Within PW6B95-D3(BJ)//ωB97X-D3(BJ), the MoF5···HCl precursor complex on the gas-phase protolysis pathway to MoClF4 + HF (spin doublet) (remark: not checked against measurements) is found to have an enthalpy at 298 K relative to the separated reactants of -23.9 kJ/mol.
Within ωB97M-V//ωB97X-D3(BJ), the product complex of the gas-phase silylation Cu(Me-amd) + Si2H6 → Cu(SiH3) + SiH3N(C(CH3)(NCH3))(CH3) (singlet; Me-amd: N,N'-dimethylacetamidinate) (remark: not checked against measurements) is found to have an enthalpy at 298 K relative to the separated reactants of -182.8 kJ/mol.
an intermediate species in the gas-phase formation of Rh(SiH2Cl)Cl2 from RhCl3 and SiH2 via insertion (singlet, both breaking and forming bonds present) was studied in r2SCAN-D4//ωB97X-D3(BJ) (remark: not checked against measurements; a ground state's spin is unsure), where its enthalpy at 298 K relative to the separated reactants equals -413.1 kJ/mol.
Within PW6B95-D3(BJ)//ωB97X-D3(BJ), the product complex of the gas-phase ligand exchange Rh(CH2CHCH2)3 + SiH3N(CH3)2 → Rh(CH2CHCH2)2(N(CH3)2) + SiH3CH2CHCH2 (singlet) (remark: not checked against measurements) is found to have an enthalpy at 298 K relative to the separated reactants of 84.5 kJ/mol.
Within PBE0-D3(BJ)//ωB97X-D3(BJ), the reactant complex (RC) for the ligand-exchange reaction Co(CH2CHCH2)(CO)3 + AlH3 → CoH(CO)3 + AlH2(CH2CHCH2) in the gas phase (S = 0) (remark: not checked against measurements) is found to have an enthalpy at 298 K relative to the separated reactants of -46.8 kJ/mol.
Within PW6B95-D3(BJ)//ωB97X-D3(BJ), the product complex of the gas-phase ligand exchange Ni(acac)2 + AlH3 → NiH(acac) + AlH2(acac) (triplet; acac: acetylacetonate) (remark: not checked against measurements; a ground state's spin is unsure) is found to have an enthalpy at 298 K relative to the separated reactants of -180.8 kJ/mol.
Within PBE0-D3(BJ)//ωB97X-D3(BJ), the product complex of the gas-phase reaction Si(CH3)3(NHSi(CH3)3) + Si(OH)(OSiH3)3 → Si(OH)(CH3)3 + Si(CH3)3(NHSi(OSiH3)3) (singlet; second reactant: a molecular model of a lone silanol; surface modeled: silica) (remark: not checked against measurements) is found to have an enthalpy at 298 K relative to the separated reactants of -49.1 kJ/mol.
Within ωB97M-V//ωB97X-D3(BJ), the product complex of the gas-phase ligand exchange Al(CH3CH(CH3)O)(CH3)2 + SiH2Cl2 → Al(CH3)2Cl + SiH2ClOCH(CH3)2 (S = 0) (remark: not checked against measurements) is found to have an enthalpy at 298 K relative to the separated reactants of -124.2 kJ/mol.